DFT results

Crystal, Space group, System, Theory, Electron affinity [eV]
GeSi2N4, P21/m, "(010) surface, 4.4 Å film", HSE06@PBE, 4.94
rock-salt RbF, Fm-3m, "(001) surface, 11.5 Å film", GGA-PBE, 0.83
(11-20)-oriented ScCuTe₂ surface, P3m1, film thickness 4.2 Å, RPBE, 3.77
SrH₂, -, "(001) film, around 14 angstroms thick, outermost hydrogen swapped out for bromine", PBE+D3(BJ), 2.64